{"formula": "Cu6AgZn12", "sg": "R-3", "xc": "DFT (r2SCAN)", "formation enthalpy [eV per atom]": -0.1}
{"formula": "YbAl3", "sg": "Pm-3m", "xc": "DFT (r2SCAN)", "absorption cross section per particle volume (C_abs/V) for a small sphere immersed in water, 400 to 700 nm [μm²/μm³]": 9.2, "absorption cross section per particle volume (C_abs/V) for a small sphere immersed in water, 700 to 1350 nm [μm²/μm³]": 4.7}